DFT results

compound, space group, case, functional, remark, result, observed
Ag2MnHfS4, Pm, -, r2SCAN+rVV10, -, density 5.90 g/cc; signed distance to the hull of all other phases (positive above) 25 meV atom⁻¹; cohesive energy 4.57 eV per atom, -
Ho(IO3)3, R-3, -, r2SCAN+D4, -, ΔHf -1.09 eV per atom, Ho(IO3)3 (phase not stated): formation enthalpy = -330 kcal/mol (298 K)
KZnAs, P-6m2, -, r2SCAN, -, ΔHf -0.60 eV per atom, -
calcium nickel nitride (CaNiN), P4/mmm, compare: structure, LDA against the same structure, -, LDA energy relative to the lower-energy structure reported for its trial 38 meV atom⁻¹, -
CeNi4Ga, Cmmm, -, PBEsol, -, atomic volume 13.7 Å^3/atom, -
Tl3(BH4)Cl2, P3m1, -, r2SCAN, -, clamped-ion permittivity ε∞ computed with the r2SCAN functional 3.98, -
KAsF6, P3m1, -, "r2SCAN, of the electrons alone, at long wavelengths", -, birefringence δ 0.001; RI 1.360, -
RbScSe2, R-3m, -, r2SCAN, without LO-TO splitting, top zone-centre optical mode 274 cm⁻¹, -
Na2GeTeO6, R3, -, "a calculation of effective masses (r2SCAN on HSE06's structure, without spin-orbit coupling)", -, smallest principal effective mass of holes 13.66 mₑ; largest principal effective mass of holes 34.41 mₑ; splitting between the top two valence bands at the VBM 0.16 eV; minimum CB to CB+1 separation ΔE_min around the CBM 3.21 eV; closest approach in energy of the top valence band to the next lower band around the VBM 0.01 eV, -
PbReO4Cl, Pmn21, -, HSE06, -, computed band gap Eg 4.38 eV, -
defect chalcopyrite HgAl2Te4, -, -, HSE06, -, magnetic moment 0.00 Bohr magnetons per atom, -
NaSr2N, P-3m1, -, "phonons alone in PBEsol, at 300 K", -, electron λ_mfp(300 K) 20.5 nm, -
Nd3NbO7, C2221, -, r2SCAN, -, density 6.54 g/cc; signed distance to the hull of all other phases (positive above) -15 meV atom⁻¹, -
LiCeNS, P4/nmm, -, HSE06, -, computed band gap Eg 2.42 eV, -
KPtSbO4, Pnma, -, r2SCAN, -, computed band gap Eg 1.50 eV, -
orthorhombic cadmium diphosphide, -, -, r2SCAN, -, density 4.13 g/cc; signed distance to the hull of all other phases (positive above) -45 meV atom⁻¹; cohesive energy 2.82 eV per atom, "density = 4.19 g/cm³ (α, single crystal, directly measured density)"
K6SrO4, P-43m, -, r2SCAN, -, density 2.45 g/cc; signed distance to the hull of all other phases (positive above) 99 meV atom⁻¹; cohesive energy 3.06 eV per atom, -
Tl2Pb2O3, I213, -, r2SCAN, -, magnetic moment 0.00 Bohr magnetons per atom, -
SrAuSb, P-6m2, -, anisotropic Eliashberg theory in PBEsol, -, Tc obtained by solving the anisotropic Eliashberg equations 0.0 K, -
Ca2CuAlC2, Ibam, -, r2SCAN+rVV10, -, min ω_opt(Γ) 94 cm⁻¹; highest optical phonon frequency for q → 0 including the nonanalytic term 544 cm⁻¹, -
LiTi2Al5, I4/mmm, -, r2SCAN, -, density 3.20 g/cc; cohesive energy 3.99 eV per atom; N(EF) 0.329 per eV per atom, -
Ti4MoSb, Cmmm, -, r2SCAN, -, atomic volume 17.1 Å^3/atom, -
Li5Ta5W3O24, R3, -, r2SCAN, -, density 7.46 g/cc; signed distance to the hull of all other phases (positive above) 13 meV atom⁻¹; cohesive energy 6.51 eV per atom, -
NaPdH3, Pm-3m, -, "phonons alone in PBEsol, at 300 K", -, electron λ_mfp(300 K) 59.2 nm, -